DFT results

AsGe₂S₃Sc₆ [C2/m]
functional: r²SCAN
As quadrupolar coupling constant CQ (absolute value): 4.94 MHz
highest-frequency As NQR line: 2.62 MHz

Ga₄Pt₄Sc₃ [Immm]
functional: r²SCAN
imaginary part of the interband dielectric function at 3 eV: 13
imaginary part of the interband dielectric function at 5 eV: 7.5

Fe₂O₉S₂ [C2/m]
functional: r²SCAN+U
C11: 119 GPa
C12: 51.8 GPa
C13: 21.1 GPa
C22: 258 GPa
C23: 60.8 GPa
C33: 49.1 GPa

C₈H₇FO₃ [C2]
functional: r²SCAN+rVV10
theoretical dE_g^dir/d ln V: 2.73 eV
K: 15.9 GPa

Gd₂O₁₅W₄ [P2₁/c]
functional: r²SCAN
magnitude of the Gd spin magnetic moment with spin-orbit coupling: 6.84 μB

Ga₃Pd₄Sr₂Y [P4̄m2]
functional: r²SCAN
resistivity–mean free path product along the worst axis: 37.7 ×10⁻¹⁶ Ω m²

AgAu₃Ba₆ [P2₁/m]
functional: r²SCAN
N(EF) with SOC: 0.61 per eV per atom

CaCu5-type Fe₅Gd
functional: r²SCAN
unscreened plasma frequency: 4.21 eV
Fermi velocity vF (rms): 3.80 ×10⁵ m/s
ρ0λ product: 13.9 ×10⁻¹⁶ Ω m²
minimum plasma frequency: 4.09 eV
ħω_p (max): 4.43 eV
resistivity–mean free path product along the best axis: 11.3 ×10⁻¹⁶ Ω m²